[rVV10] Mo2S2SeTe in P3m1, +1% biaxial strain in the (0001) plane: ε⊥ (normal to the (0001) plane) = -0.481 %
[PBEsol] ordered Na0.5Li2.5P in P3m1, trigonal, (0001) in-plane biaxial strain of -1%: ε⊥ (normal to the (0001) plane) = 0.534 %
[rev-vdW-DF2] GeBiSb3Te7 in P3m1, -1.2% biaxial strain in the (0001) plane: ε⊥ (normal to the (0001) plane) = 1.312 %
[PBEsol] Nb5P6 in P63/mcm, -0.75% biaxial strain in the (0001) plane: ε⊥ (normal to the (0001) plane) = 0.674 %
[r2SCAN] 8H-ZnS, (0001) in-plane biaxial strain of +2.4%: ε⊥ (normal to the (0001) plane) = -1.392 %
[PBEsol] intermetallic TaCu in R-3m, rhombohedral, (0001) in-plane biaxial strain of +1.5%: ε⊥ (normal to the (0001) plane) = -0.970 %
[PBE+D3(BJ)] trigonal Te, (0001) in-plane biaxial strain of -0.75%: ε⊥ (normal to the (0001) plane) = 0.575 %
[PBEsol] titanium chromium molybdenum nitride Ti3CrMo2N6 in P-6, hexagonal, (0001) in-plane biaxial strain of +1.5%: ε⊥ (normal to the (0001) plane) = -0.662 %
[PBEsol] tantalum niobium molybdenum phosphide TaNbMoP3 in P3m1, trigonal, (0001) in-plane biaxial strain of +2%: ε⊥ (normal to the (0001) plane) = -1.506 %
[r2SCAN] Pd6Ge2Si in P-6, hexagonal, (0001) in-plane biaxial strain of -2.4%: ε⊥ (normal to the (0001) plane) = 3.870 %
[rVV10] tin platinum selenide SnPtSe4 in P-3m1, trigonal, (0001) in-plane biaxial strain of -1%: ε⊥ (normal to the (0001) plane) = 1.662 %
[PBEsol] lanthanum aluminum carbide LaAl3C3 in P63/mmc, hexagonal, (0001) in-plane biaxial strain of +1.2%: ε⊥ (normal to the (0001) plane) = -0.525 %
[PBE] 21R-SiC in R3m, +1.2% biaxial strain in the (0001) plane: ε⊥ (normal to the (0001) plane) = -0.223 %
[PBE] La2NP in R-3m, rhombohedral, (0001) in-plane biaxial strain of -0.5%: ε⊥ (normal to the (0001) plane) = 0.385 %
[rev-vdW-DF2] CdGeSb2Te5 in P3m1, trigonal, (0001) in-plane biaxial strain of -0.75%: ε⊥ (normal to the (0001) plane) = 0.816 %
[PBEsol] Li8WO6 in R-3, +3% biaxial strain in the (0001) plane: ε⊥ (normal to the (0001) plane) = -2.248 %
[PBE] CrFeO3 in R3c, -1% biaxial strain in the (0001) plane: ε⊥ (normal to the (0001) plane) = 0.972 %
[PBE+D3(BJ)] TaPtS2Se2 in P-3m1, trigonal, (0001) in-plane biaxial strain of -1%: ε⊥ (normal to the (0001) plane) = 0.995 %
[PBEsol] ordered Sn0.25Si0.25Ge0.5 in P63mc, hexagonal, (0001) in-plane biaxial strain of +1.6%: ε⊥ (normal to the (0001) plane) = -0.608 %
[PBEsol] Pb2MgS2Se in P-3m1, trigonal, (0001) in-plane biaxial strain of +3%: ε⊥ (normal to the (0001) plane) = -2.955 %
[PBE+D3(BJ)] ordered NbS0.5Se1.5 in P-6m2, hexagonal, (0001) in-plane biaxial strain of +1.5%: ε⊥ (normal to the (0001) plane) = -0.707 %
[PBE] K4ZnCSe in R3m, rhombohedral, (0001) in-plane biaxial strain of -3%: ε⊥ (normal to the (0001) plane) = 1.230 %
[PBE] ordered Sc0.5Al0.5N in P3m1, trigonal, (0001) in-plane biaxial strain of +1.5%: ε⊥ (normal to the (0001) plane) = -2.078 %
[PBE+D3(BJ)] BiSbSe2Te in R3m, rhombohedral, (0001) in-plane biaxial strain of -1.2%: ε⊥ (normal to the (0001) plane) = 1.311 %